## NaAlSi in P4/nmm
r2SCAN results
calculated energy band gap: 0.00 eV
lab value: band gap 0 eV (a metal, no gap)

## KBe2F5 in P321
r2SCAN results
calculated energy band gap: 8.11 eV

## KCdP in P63/mmc
HSE06 results
calculated energy band gap: 1.03 eV

## SrMnO4(NO3) in R3m
r2SCAN+rVV10 results
calculated energy band gap: 2.11 eV